Task: estimate the r²SCAN result for Cr2GaAs (P21) (+6.75% shear strain between [100] and [010]).
Answer: density of states within about 0.2 eV of the Fermi energy 0.697 states/eV per atom, spin polarisation near the Fermi level 17.24 % and highest spin moment of any atom 2.069 Bohr magnetons

Task: estimate the MACE-MPA-0+D3(BJ) (machine-learned potential) result for rhombohedral Na2Ba6BiSbO12 (#148).
Answer: average volume per atom 17.2 Å³ per atom

Task: estimate the PET-MAD-S 1.6 (machine-learned potential) result for monoclinic HfW3Ge2Si6 (#8).
Answer: E_form -0.18 eV per atom

Task: estimate the RPBE result for delafossite CuInO2 (R-3m) (remark: doubtful: the gap is so narrow that the bands may be crossed or inverted).
Answer: theoretical Eg 0.12 eV

Task: estimate the GFN1-xTB (tight binding) result for monoclinic In5Al2N7 (#5) (remark: without LO-TO splitting).
Answer: ω_max(Γ) 489 1/cm

Task: estimate the PBE+D3(BJ) result for monoclinic Ga6Se5S (#8).
Answer: theoretical Eg^dir 0.891 eV

Task: estimate the HSE result for a two-dimensional structure of SnSSe.
Answer: theoretical Eg 1.55 eV

Q: What does PW91 give for rhombohedral ScZnAlO4 (#160) (under biaxial strain of -2.4% in the (0001) plane) (remark: doubtful)?
A: The hole effective mass (harmonic mean over directions) is 1.931 m_0.

Q: What does LDA give for cubic CuIn4GaS8 (#216) (under biaxial strain of +1% in the (111) plane)?
A: The average volume per atom is 20.7 Å³ per atom.

Task: estimate the r²SCAN result for monoclinic SnGe4Si7 (#8).
Answer: E_form 0.05 eV per atom

Task: estimate the rigid-ion Morse (force field) result for tetragonal CuAlO2 (#122).
Answer: lowest zone-center optical phonon frequency (negative if imaginary) 171.6 1/cm

Task: estimate the optB88-vdW result for orthorhombic ordered W0.5Mo0.5Te2 (#51).
Answer: compression modulus 38 GPa